Computed values

| Compound | Space group | Functional | Partial DOS of Sc 3d states at E_F per eV and Sc atom | Partial DOS of Ni 3d states at E_F per eV and Ni atom | Partial DOS of Ga 4s states at E_F per eV and Ga atom | Partial DOS of Ga 4p states at E_F per eV and Ga atom |
|---|---|---|---|---|---|---|
| Sc3Ni3Ga | Cmcm, orthorhombic | r2SCAN | 0.61 | 0.43 | 0.017 | 0.59 |